Simulation summary

DFT (PBEsol) run on α-cristobalite SiO2(101) surface with 4.9 single silanol groups per nm², band of the symmetric C-H stretch of CH3 bonded to Mo (one mode per cell) at the reacting site after the step O-MoCl4* + AlMe3 → O-MoMeCl3* + AlMe2Cl (earlier: MoCl5 binds at O-H and loses Cl as HCl), simulation cell of 1.6 nm² (remark: not checked against measurements; the product may have lower forms) finished: per-cell infrared absorption intensity for light polarized normal to the surface = 2.9 km/mol
r²SCAN+rVV10 run on clean 2×1-reconstructed Si(001) surface, band of the symmetric Si-Cl stretch of Cl bonded to Si (mixed with the motion of the slab's own bonds; Si-Si stretch of Si bonded to three Cl and Si; the lower in wavenumber of 2 such; one mode per cell) at the reacting site after the step SiHCl3(g) → SiCl3* + H* (at the two atoms of one dimer (bare Si and bare Si)), simulation cell of 2.4 nm² (remark: not checked against measurements; the product may have lower forms; less sure, as it couples to atoms that were held) finished: per-cell infrared absorption intensity for light polarized normal to the surface = 3.6 km/mol
DFT (PBEsol) run on β-Si3N4(0001) with 6.0 NH2/nm² and 6.0 NH/nm², band of the N-H stretch of weakly hydrogen-bonded NH bonded to two Si (the lower in wavenumber of 2 such; one mode per cell) at the reacting site before the step N-HfCl3* + NH3 → N-HfCl2(NH2)* + HCl (earlier: HfCl4 binds at N-H and loses Cl as HCl), simulation cell of 1.5 nm² (remark: not checked against measurements) finished: per-cell infrared absorption intensity for light polarized normal to the surface = 13 km/mol